DFT results

Ti5VC2N4 [Cm], Hf substituting for Ti (site 4 of 5), 1 in 15 by DFT (LDA) -> DOS within ~0.4 eV of E$_{F}$ 0.381 states/eV per atom
Pd$_{2}$Pt$_{3}$Co$_{5}$ [P4/mmm] by HSEsol -> DOS within ~0.4 eV of E$_{F}$ 0.461 states/eV per atom, DOS spin polarization near E$_{F}$ -51.75 %, maximum atom-resolved spin moment 2.401 Bohr magnetons
C40 tantalum disilicide [P6$_{4}$22], Li$_{\mathrm{Si}}$ center, 5.56% Li by MGGAC -> DOS within ~0.4 eV of E$_{F}$ 0.255 states/eV per atom
Al$_{4}$PtNi [P4/mmm] by N12-SX -> DOS within ~0.4 eV of E$_{F}$ 0.340 states/eV per atom